Computed values

NaCl-type scandium monoselenide was studied in r²SCAN, where its polarization contrast in reflectance at 555 nm equals 0 points.
Sc₂MgS₃ (I4/mmm) was studied in r²SCAN, where its polarization contrast in reflectance at 555 nm equals 5 points.
Within r2SCAN+rVV10, In₂Rb₃Sb₂ (Immm) is found to have a polarization contrast in reflectance at 555 nm of 29 points.
Within r²SCAN, ThSiTe (I4/mmm) is found to have a polarization contrast in reflectance at 555 nm of 8 points.
Within r²SCAN, ordered Zr₀.₂₅Ti₀.₇₅N (Cmmm) is found to have a polarization contrast in reflectance at 555 nm of 1 points.
Sc₃SeS₂ (P3̄m1) was studied in r²SCAN, where its polarization contrast in reflectance at 555 nm equals 5 points.
Within r²SCAN, NiAs-type ScTe (P63/mmc) is found to have a polarization contrast in reflectance at 555 nm of 3 points.
Within r²SCAN, Sc5Se4S (I4/m) is found to have a polarization contrast in reflectance at 555 nm of 21 points.
TiSc₄N₅ (I4/m) was studied in r²SCAN, where its polarization contrast in reflectance at 555 nm equals 2 points.